Calculated properties

Ba2PbBr3I3 (#190) by PBEsol => relative energy vs. P-62m ordering -0.825 meV per atom